We ran r2SCAN+rVV10 on the band of the Si-Si stretch of SiH2 bonded to Si (one mode per cell) at the reacting site after the step Si2H6(g) → Si2H5* + H* (at the two atoms of one dimer (bare Si and bare Si)) on clean Si(001)-2×1 (2.4 nm² cell) (remark: the product may have lower forms) and found that its harmonic wavenumber is 407 cm⁻¹.